Formula, Space group, Theory, Result
thallium silver tin telluride Tl2Ag2SnTe4, "Fmm2, #42", HSE06, calculated min. direct gap 1.10 eV; bandgap calculated with spin–orbit coupling (SOC) 0.76 eV; calculated lowest direct bandgap including spin-orbit interaction 0.86 eV
intermetallic Ca4Cu2Al3, "C2/m, #12", r2SCAN, Cu 3d electron count per atom (filled states) 9.8; mean energy of the filled copper 3d states measured from the Fermi level -3.44 eV; Al 3p electron count per atom (filled states) 3.0; mean energy of the filled aluminum 3p states measured from the Fermi level -2.22 eV